Relaxed structures from a DFT study of Cu on Ga's site at the threading mixed (a+c) dislocation in GaN (P63mc)

They can include metastable forms and reference structures, such as a clean host or a free molecule. Learned potentials proposed many of the starting structures, and made any amorphous part.

The defect in the dipole's cell (CuGa335N336), relaxed in r2SCAN:
672
Lattice="19.2073 -19.3712 2.4399 18.9034 19.3712 -3.2153 0 0 10.3674" pbc="T T T"
N 21.715 9.214 -1.768
N 16.969 11.986 -1.826
N 23.343 11.995 -1.783
N 20.179 11.982 -1.735
N 15.521 14.833 -1.729
N 18.747 14.765 -1.618
N 21.932 14.761 -1.615
Ga 28.042 7.453 -1.513
Ga 13.688 10.147 -1.521
Ga 15.301 7.28 -1.367
Ga 26.453 10.165 -1.371
N 20.636 17.534 -1.403
N 17.461 17.567 -1.393
Ga 15.362 12.937 -1.259
Ga 24.913 7.427 -1.204
Ga 16.904 10.108 -1.248
Ga 23.304 10.159 -1.173
Ga 24.943 12.916 -1.177
Ga 26.617 4.722 -1.138
Ga 18.552 7.344 -1.131
Ga 21.76 7.386 -1.083
Ga 20.122 10.129 -1.132
Ga 18.588 12.894 -1.094
Ga 21.783 12.906 -1.071
Ga 20.336 4.609 -0.917
Ga 23.509 4.648 -0.948
Ga 17.179 15.694 -0.942
Ga 20.375 15.671 -0.908
Ga 28.589 2.097 -0.815
Ga 22.3 1.864 -0.651
Ga 25.454 1.917 -0.72
Ga 19.092 18.451 -0.68
Ga 35.343 0.981 -0.601
Ga 32.203 1.276 -0.611
Ga 19.14 1.82 -0.633
Ga 30.317 -0.496 -0.518
Ga 27.345 -0.797 -0.391
N 32.569 4.787 -0.376
N 7.082 4.642 -0.274
Ga 12.85 0.537 -0.125
Ga 34.17 3.79 -0.109
N 10.356 4.574 -0.104
N 8.865 7.398 -0.059
Ga 29.454 -3.478 0.045
Ga 9.883 0.841 0.037
Ga 6.734 0.912 0.049
Ga 3.572 0.92 0.067
N 10.533 10.212 0.106
N 31.449 -4.332 0.208
N 12.122 7.32 0.233
Ga 16.79 -3.8 0.309
Ga 5.446 3.697 0.271
Ga 8.655 3.664 0.338
N 29.553 4.806 0.258
N 13.724 4.402 0.414
N 27.98 7.476 0.427
Ga 7.212 6.471 0.456
N 13.734 10.162 0.452
Ga 11.929 3.572 0.565
Ga 10.429 6.412 0.648
N 15.334 7.273 0.606
N 26.406 10.187 0.573
N 12.202 -4.77 0.723
Ga 31.187 4.089 0.71
N 24.891 7.422 0.741
N 16.924 10.116 0.717
N 15.388 12.959 0.713
Ga 15.398 -6.587 0.828
Ga 31.316 -6.295 0.758
N 26.591 4.696 0.803
N 18.569 7.327 0.832
N 20.119 10.133 0.825
N 23.28 10.169 0.777
N 24.897 12.948 0.771
N 10.643 -7.434 0.882
N 17.129 4.5 0.928
Ga 29.606 6.611 0.878
N 21.76 7.376 0.871
Ga 12.083 9.198 0.885
N 18.581 12.914 0.866
N 21.755 12.929 0.883
N 20.362 4.58 1.043
N 23.52 4.625 1.003
Ga 13.676 6.283 1.031
N 17.157 15.722 1.021
N 20.335 15.704 1.049
N 33.496 -1.647 1.061
N 28.645 2.019 1.136
Ga 28.019 9.278 1.058
Ga 13.723 12.016 1.128
N 7.552 -7.385 1.238
Ga 13.845 -4.061 1.181
N 25.488 1.882 1.238
Ga 15.289 9.158 1.214
Ga 12.277 -6.583 1.331
N 9.227 -4.665 1.269
Ga 33.156 -3.531 1.3
N 32.242 1.346 1.33
N 16.009 1.635 1.349
N 19.166 1.778 1.326
N 22.329 1.833 1.306
Ga 26.502 6.537 1.307
Ga 24.881 9.251 1.342
N 19.047 18.491 1.274
N 30.303 -0.51 1.407
N 35.363 1.027 1.359
Ga 28.192 3.844 1.393
Ga 16.958 6.392 1.413
Ga 18.518 9.192 1.422
Ga 16.95 11.97 1.391
Ga 10.694 -9.237 1.497
N 6.164 -4.606 1.504
Ga 23.372 6.48 1.515
Ga 21.722 9.224 1.463
Ga 20.167 11.973 1.492
Ga 23.345 11.992 1.451
Ga 15.499 14.79 1.484
N 11.202 -1.985 1.564
N 21.076 -0.967 1.64
N 24.235 -0.924 1.591
N 27.356 -0.834 1.555
Ga 15.602 3.507 1.585
Ga 20.193 6.447 1.551
Ga 18.726 14.739 1.606
Ga 21.914 14.745 1.615
N 8.06 -1.849 1.69
N 14.762 -1.366 1.7
N 17.901 -1.059 1.712
Ga 18.811 3.648 1.739
Ga 25.134 3.737 1.665
Ga 9.166 -6.503 1.78
Ga 10.832 -3.823 1.849
N 4.9 -1.832 1.774
Ga 35.151 -0.851 1.794
N 12.832 0.568 1.804
Ga 21.997 3.696 1.757
N 34.144 3.87 1.824
Ga 17.44 17.535 1.831
Ga 20.609 17.512 1.824
N 23.021 -3.713 1.909
N 26.216 -3.674 1.909
Ga 32.11 -0.574 1.902
N 19.868 -3.752 2.003
N 29.44 -3.523 1.983
N 3.597 0.942 2.022
N 6.759 0.94 2.004
N 9.898 0.882 1.988
Ga 23.966 0.949 2.016
Ga 27.148 1.045 1.952
Ga 30.356 1.482 2.009
N 23.072 -14.725 2.131
N 24.817 -6.464 2.137
Ga 7.77 -3.708 2.14
Ga 17.669 0.827 2.096
Ga 20.805 0.908 2.06
Ga 33.851 2.018 2.141
N 19.903 -14.721 2.201
N 23.27 -9.227 2.249
N 21.622 -6.49 2.17
N 16.768 -3.883 2.245
Ga 14.654 0.575 2.247
N 5.471 3.719 2.229
N 21.632 -11.981 2.27
N 24.83 -11.969 2.251
N 26.49 -9.198 2.307
N 28.067 -6.411 2.274
Ga 4.638 -3.691 2.269
Ga 22.712 -1.841 2.35
Ga 25.874 -1.792 2.318
Ga 29.035 -1.651 2.259
N 8.687 3.699 2.301
N 16.786 -14.654 2.392
N 18.477 -11.968 2.433
N 20.094 -9.248 2.352
N 18.473 -6.539 2.362
Ga 19.552 -1.886 2.422
Ga 12.88 -1.403 2.405
Ga 9.707 -1.003 2.39
N 7.234 6.488 2.416
Ga 19.613 -18.45 2.549
Ga 16.391 -2.037 2.525
Ga 3.353 -0.923 2.508
Ga 6.524 -0.93 2.461
N 11.961 3.596 2.523
N 31.065 3.768 2.524
N 16.938 -9.256 2.615
Ga 24.657 -4.585 2.618
N 10.465 6.429 2.614
Ga 21.478 -15.683 2.735
N 31.377 -6.306 2.743
Ga 21.486 -4.624 2.665
Ga 27.917 -4.495 2.673
Ga 11.564 1.698 2.718
Ga 8.386 1.817 2.733
Ga 5.215 1.851 2.723
N 15.337 -11.934 2.752
Ga 23.239 -7.371 2.822
N 15.339 -6.559 2.766
Ga 18.386 -4.685 2.846
Ga 2.048 1.847 2.751
N 29.545 6.546 2.815
Ga 18.339 -15.674 2.851
Ga 20.064 -12.918 2.945
Ga 23.225 -12.906 2.855
Ga 21.698 -10.153 2.931
Ga 24.877 -10.123 2.903
Ga 20.089 -7.41 2.939
Ga 26.447 -7.322 2.869
Ga 7.101 4.615 2.948
Ga 32.672 4.689 2.872
N 12.119 9.194 2.857
Ga 28.086 -10.109 3.034
N 13.788 -9.238 3.008
N 13.725 -3.777 2.999
N 13.736 6.294 3.009
N 27.97 9.248 2.998
Ga 18.553 -10.162 3.115
Ga 29.68 -7.268 3.14
Ga 10.36 4.53 3.108
N 13.72 12.054 3.101
Ga 16.94 -12.883 3.181
N 12.204 -11.891 3.197
Ga 16.968 -7.439 3.228
Ga 8.851 7.38 3.157
N 15.316 9.162 3.183
N 12.214 -6.525 3.271
Ga 15.316 -4.72 3.323
N 33.183 -3.534 3.265
N 28.096 3.749 3.332
N 26.447 6.493 3.25
N 24.853 9.235 3.288
Ga 10.487 10.194 3.318
Ga 15.414 -10.141 3.445
N 10.637 -9.204 3.438
N 16.983 6.374 3.378
Ga 12.08 7.293 3.442
N 18.529 9.192 3.382
N 21.713 9.215 3.416
N 16.96 11.992 3.357
N 20.175 11.984 3.449
N 23.341 11.996 3.401
Ga 31.575 -4.544 3.537
N 15.539 3.517 3.524
Ga 29.696 4.752 3.503
N 20.182 6.425 3.508
N 23.338 6.45 3.465
N 15.455 14.846 3.463
Ga 13.832 -12.798 3.595
N 25.067 3.685 3.611
Ga 13.76 4.413 3.649
N 18.73 14.766 3.567
N 21.926 14.762 3.569
Ga 13.84 -7.443 3.667
N 9.105 -6.461 3.723
N 35.11 -0.822 3.748
N 18.768 3.618 3.697
N 21.946 3.654 3.711
Ga 28.041 7.453 3.671
Ga 13.685 10.146 3.664
N 10.735 -3.738 3.785
N 32.092 -0.581 3.839
Ga 15.301 7.28 3.817
Ga 26.452 10.165 3.812
N 20.63 17.534 3.78
N 17.449 17.566 3.788
Ga 12.266 -10.104 3.867
N 27.082 0.985 3.91
N 30.291 1.355 3.946
Ga 16.9 10.111 3.936
Ga 15.346 12.941 3.926
Ga 12.351 -4.726 3.969
N 17.618 0.786 4.045
N 20.748 0.859 4.014
N 23.901 0.897 3.971
Ga 26.617 4.72 4.045
Ga 24.913 7.427 3.979
Ga 23.303 10.159 4.011
Ga 24.942 12.916 4.006
Ga 10.71 -7.414 4.126
N 7.702 -3.658 4.086
N 33.843 2.09 4.089
Ga 17.086 4.549 4.142
Ga 18.551 7.345 4.052
Ga 21.759 7.387 4.101
Ga 20.12 10.13 4.051
Ga 18.582 12.895 4.091
Ga 21.781 12.906 4.113
N 4.584 -3.652 4.22
N 28.964 -1.749 4.215
N 14.615 0.548 4.18
Ga 23.509 4.648 4.235
Ga 17.152 15.695 4.234
N 22.654 -1.894 4.303
N 25.818 -1.849 4.272
Ga 33.47 -1.736 4.284
N 12.824 -1.328 4.341
N 9.647 -0.951 4.349
Ga 20.336 4.61 4.267
Ga 20.366 15.671 4.275
N 19.497 -1.941 4.377
N 6.465 -0.884 4.417
Ga 28.589 2.092 4.369
N 19.634 -18.423 4.505
Ga 7.579 -7.385 4.479
Ga 9.256 -4.69 4.512
N 16.386 -2.116 4.476
N 3.3 -0.883 4.462
Ga 22.298 1.864 4.533
Ga 25.452 1.917 4.462
Ga 19.085 18.449 4.504
N 21.429 -4.668 4.616
N 24.616 -4.626 4.574
N 27.879 -4.566 4.634
Ga 35.337 0.975 4.583
Ga 32.2 1.261 4.577
Ga 15.986 1.71 4.572
Ga 19.14 1.82 4.55
N 21.496 -15.662 4.689
Ga 6.158 -4.622 4.74
Ga 30.304 -0.513 4.665
N 11.501 1.782 4.676
N 1.998 1.887 4.704
N 5.17 1.89 4.678
N 8.346 1.865 4.689
N 18.345 -15.643 4.8
N 23.234 -12.892 4.809
N 23.213 -7.391 4.777
N 26.445 -7.346 4.834
N 18.305 -4.743 4.79
Ga 11.149 -2.072 4.798
Ga 24.21 -0.891 4.822
Ga 27.339 -0.801 4.787
N 32.57 4.787 4.808
N 20.056 -12.903 4.894
N 21.682 -10.153 4.882
N 24.881 -10.124 4.861
N 20.041 -7.432 4.886
Ga 8.028 -1.883 4.917
Ga 14.734 -1.285 4.938
Ga 17.88 -0.998 4.934
Ga 21.052 -0.929 4.867
N 7.081 4.64 4.91
N 28.112 -10.113 5
Ga 4.871 -1.854 5.003
N 16.911 -12.861 5.122
N 18.517 -10.163 5.06
N 29.723 -7.286 5.114
Ga 22.996 -3.68 5.137
Ga 26.189 -3.639 5.136
Ga 12.85 0.536 5.059
Ga 34.168 3.786 5.074
N 10.356 4.572 5.079
N 8.861 7.391 5.124
N 16.898 -7.471 5.171
Ga 19.854 -3.712 5.235
Ga 9.883 0.84 5.22
Ga 6.734 0.912 5.233
Ga 18.098 -17.505 5.266
N 15.197 -4.812 5.26
Ga 29.377 -3.495 5.302
Ga 3.57 0.919 5.251
N 10.519 10.191 5.29
Ga 19.955 -14.755 5.435
Ga 23.107 -14.751 5.36
N 15.358 -10.159 5.386
Ga 21.62 -6.463 5.402
Ga 24.796 -6.432 5.364
N 31.336 -4.41 5.417
N 29.552 4.81 5.441
N 12.122 7.314 5.416
N 13.764 -12.84 5.534
Ga 21.661 -11.991 5.503
Ga 24.839 -11.976 5.477
Ga 23.275 -9.216 5.479
Ga 26.474 -9.189 5.53
Ga 28.019 -6.369 5.497
Ga 16.789 -3.8 5.492
Ga 5.445 3.695 5.455
Ga 8.655 3.663 5.522
Ga 16.86 -14.705 5.634
Ga 20.12 -9.239 5.589
N 13.765 -7.478 5.607
Ga 18.494 -6.511 5.603
N 13.725 4.399 5.598
Ga 7.21 6.468 5.64
N 27.979 7.477 5.61
N 13.743 10.138 5.634
Ga 18.527 -11.986 5.672
Ga 11.929 3.571 5.748
N 12.204 -10.133 5.806
Ga 10.427 6.409 5.831
N 15.337 7.266 5.789
N 26.406 10.187 5.756
Ga 16.985 -9.266 5.857
N 12.202 -4.77 5.907
Ga 31.186 4.093 5.892
N 24.89 7.423 5.925
N 16.925 10.113 5.901
N 15.391 12.958 5.893
Ga 15.402 -11.97 5.994
Ga 15.397 -6.586 6.011
Ga 31.262 -6.31 5.991
N 26.589 4.7 5.986
N 18.569 7.326 6.015
N 20.119 10.133 6.008
N 23.28 10.169 5.961
N 24.897 12.948 5.955
N 10.643 -7.434 6.066
N 17.129 4.497 6.112
Ga 29.606 6.614 6.062
N 21.76 7.376 6.054
Ga 12.082 9.194 6.066
N 18.583 12.914 6.051
N 21.756 12.929 6.066
N 20.36 4.58 6.226
N 23.517 4.629 6.186
Ga 13.676 6.28 6.214
Ga 28.019 9.279 6.241
N 17.172 15.728 6.194
N 20.34 15.704 6.231
Ga 13.845 -9.268 6.252
N 33.457 -1.704 6.259
N 28.639 2.027 6.317
Ga 13.719 11.997 6.3
Ga 12.273 -11.929 6.44
N 7.552 -7.385 6.422
Ga 13.845 -4.061 6.365
N 25.477 1.893 6.419
Ga 15.291 9.149 6.397
Ga 12.277 -6.582 6.515
N 9.226 -4.664 6.452
Ga 33.031 -3.58 6.525
N 35.353 1.016 6.54
N 32.24 1.336 6.514
N 16.008 1.635 6.533
N 19.164 1.777 6.509
N 22.325 1.835 6.489
Ga 26.501 6.54 6.49
Ga 24.881 9.252 6.526
N 19.051 18.493 6.458
N 30.276 -0.499 6.588
Ga 28.191 3.851 6.575
Ga 16.959 6.389 6.596
Ga 18.519 9.192 6.605
Ga 21.722 9.224 6.646
Ga 16.95 11.968 6.573
Ga 23.346 11.992 6.635
Ga 10.693 -9.237 6.68
N 6.162 -4.606 6.688
N 11.201 -1.985 6.748
N 27.321 -0.8 6.729
Ga 20.193 6.447 6.734
Ga 23.371 6.482 6.699
Ga 20.168 11.972 6.675
Ga 15.532 14.787 6.676
N 21.07 -0.966 6.823
N 24.221 -0.92 6.775
Ga 15.6 3.507 6.768
Ga 25.13 3.744 6.849
Ga 18.733 14.74 6.788
Ga 21.916 14.745 6.798
N 8.059 -1.849 6.874
N 14.761 -1.367 6.884
N 17.898 -1.059 6.896
Ga 18.81 3.648 6.923
Ga 21.995 3.697 6.941
Ga 9.166 -6.503 6.964
Ga 10.831 -3.822 7.033
N 4.897 -1.832 6.958
Ga 35.132 -0.865 6.973
N 12.831 0.568 6.988
N 34.144 3.866 7.007
Ga 17.443 17.539 7.014
Ga 20.611 17.513 7.008
N 23.002 -3.713 7.092
N 26.166 -3.673 7.09
N 29.249 -3.435 7.147
Ga 32.085 -0.585 7.085
Ga 27.133 1.063 7.133
N 18.047 -17.459 7.219
N 19.86 -3.752 7.186
N 3.595 0.942 7.206
N 6.758 0.94 7.187
N 9.897 0.883 7.172
Ga 20.802 0.908 7.244
Ga 23.962 0.952 7.199
Ga 30.35 1.484 7.189
N 23.071 -14.726 7.315
N 24.809 -6.466 7.322
Ga 7.769 -3.708 7.323
Ga 17.667 0.827 7.279
Ga 33.848 2.013 7.324
N 19.901 -14.722 7.385
N 24.829 -11.97 7.435
N 23.268 -9.23 7.433
N 21.618 -6.491 7.354
N 16.765 -3.884 7.429
Ga 14.653 0.575 7.431
N 5.471 3.72 7.413
N 21.63 -11.982 7.454
N 20.092 -9.249 7.536
N 26.487 -9.201 7.491
N 18.471 -6.54 7.546
N 28.057 -6.404 7.463
Ga 4.635 -3.691 7.452
Ga 22.704 -1.841 7.533
Ga 25.862 -1.789 7.495
Ga 28.983 -1.62 7.453
N 8.686 3.699 7.485
N 16.784 -14.656 7.577
N 18.476 -11.969 7.617
Ga 19.549 -1.886 7.606
Ga 12.879 -1.403 7.589
Ga 9.707 -1.003 7.573
Ga 6.522 -0.93 7.645
N 7.235 6.49 7.601
Ga 19.61 -18.452 7.733
Ga 16.389 -2.037 7.709
Ga 3.35 -0.924 7.692
N 11.961 3.596 7.707
N 31.066 3.77 7.705
N 16.937 -9.256 7.799
Ga 21.476 -4.625 7.85
Ga 24.633 -4.586 7.802
N 10.465 6.43 7.798
Ga 21.477 -15.684 7.919
N 15.337 -11.934 7.936
Ga 27.879 -4.478 7.868
Ga 11.564 1.699 7.902
Ga 2.046 1.846 7.934
Ga 8.386 1.818 7.916
Ga 5.214 1.851 7.907
Ga 18.338 -15.676 8.035
Ga 23.224 -12.907 8.038
Ga 23.235 -7.374 8.006
N 15.339 -6.559 7.95
N 31.367 -6.403 7.957
Ga 18.381 -4.685 8.03
N 29.545 6.546 7.999
N 12.122 9.196 8.04
Ga 20.063 -12.919 8.129
Ga 21.697 -10.155 8.115
Ga 24.875 -10.124 8.086
Ga 20.087 -7.412 8.122
Ga 26.442 -7.322 8.051
Ga 7.101 4.616 8.132
Ga 32.674 4.688 8.055
Ga 28.081 -10.118 8.218
N 13.788 -9.238 8.192
N 13.725 -3.777 8.183
N 13.736 6.294 8.192
N 27.97 9.248 8.182
Ga 18.552 -10.163 8.299
Ga 29.672 -7.285 8.325
Ga 10.36 4.531 8.292
Ga 8.852 7.384 8.341
N 13.743 12.047 8.278
Ga 16.94 -12.884 8.365
N 12.205 -11.89 8.381
Ga 16.967 -7.44 8.412
N 26.447 6.494 8.434
N 15.317 9.161 8.37
N 12.214 -6.525 8.455
Ga 15.315 -4.721 8.507
N 28.095 3.753 8.514
N 24.853 9.235 8.472
Ga 10.495 10.201 8.501
Ga 15.414 -10.141 8.629
N 10.637 -9.203 8.621
N 33.203 -3.495 8.567
N 16.983 6.373 8.562
N 23.338 6.45 8.649
Ga 12.08 7.295 8.625
N 18.532 9.19 8.566
Cu 31.799 -4.709 8.745
N 15.539 3.517 8.707
Ga 29.698 4.751 8.687
N 20.183 6.424 8.691
Ga 13.832 -12.798 8.779
N 25.068 3.686 8.796
Ga 13.76 4.414 8.833
Ga 13.84 -7.443 8.851
N 9.105 -6.461 8.907
N 35.123 -0.809 8.924
N 18.768 3.617 8.881
N 21.946 3.655 8.895
N 10.735 -3.738 8.968
N 32.094 -0.556 9.015
Ga 12.267 -10.103 9.05
N 27.084 0.989 9.097
N 30.293 1.37 9.13
Ga 12.35 -4.726 9.152
N 17.619 0.786 9.229
N 20.75 0.859 9.198
N 23.903 0.898 9.155
Ga 10.71 -7.414 9.31
N 7.703 -3.658 9.269
N 33.849 2.097 9.274
Ga 17.086 4.549 9.325
N 4.586 -3.651 9.403
N 28.975 -1.724 9.424
N 14.616 0.547 9.364
N 22.658 -1.893 9.488
N 25.827 -1.843 9.455
Ga 33.479 -1.694 9.478
N 12.824 -1.327 9.525
N 9.647 -0.951 9.533
N 19.499 -1.941 9.561
N 3.302 -0.882 9.646
N 6.465 -0.883 9.601
N 19.631 -18.425 9.689
Ga 7.579 -7.384 9.662
Ga 9.257 -4.69 9.696
N 16.386 -2.115 9.66
N 21.433 -4.666 9.802
N 24.627 -4.622 9.763
N 27.908 -4.545 9.844
Ga 15.987 1.71 9.755
N 21.495 -15.662 9.873
Ga 6.159 -4.622 9.924
N 11.501 1.783 9.86
N 2 1.888 9.887
N 5.171 1.891 9.861
N 8.347 1.866 9.873
N 18.343 -15.647 9.984
N 23.234 -12.891 9.993
N 24.884 -10.121 10.045
N 23.217 -7.389 9.961
N 26.454 -7.339 10.017
N 18.307 -4.743 9.975
Ga 11.15 -2.072 9.982
Ga 24.215 -0.89 10.004
N 20.056 -12.904 10.078
N 21.683 -10.153 10.066
N 20.042 -7.432 10.07
Ga 8.029 -1.883 10.1
Ga 14.734 -1.285 10.122
Ga 17.881 -0.998 10.118
Ga 21.055 -0.929 10.051
N 18.517 -10.163 10.243
N 28.116 -10.107 10.186
Ga 4.872 -1.854 10.186
N 16.911 -12.862 10.306
N 29.739 -7.272 10.306
Ga 23.002 -3.679 10.321
Ga 26.203 -3.63 10.317
Ga 18.093 -17.51 10.448
N 16.899 -7.471 10.355
N 15.198 -4.812 10.444
Ga 19.856 -3.712 10.419
Ga 23.107 -14.751 10.544
Ga 24.802 -6.43 10.546
Ga 19.953 -14.757 10.619
N 15.358 -10.159 10.57
Ga 21.623 -6.463 10.585
N 13.765 -12.84 10.718
Ga 21.662 -11.991 10.687
Ga 24.84 -11.975 10.661
Ga 23.277 -9.215 10.663
Ga 26.477 -9.184 10.713
Ga 28.031 -6.361 10.676
Ga 16.858 -14.707 10.817
Ga 20.12 -9.239 10.773
N 13.765 -7.478 10.791
Ga 18.495 -6.511 10.787
Ga 18.527 -11.987 10.856
N 12.204 -10.133 10.99
Ga 16.986 -9.266 11.04
Ga 15.403 -11.971 11.178
Ga 13.845 -9.268 11.436
Ga 12.274 -11.929 11.624
N 18.051 -17.456 12.401
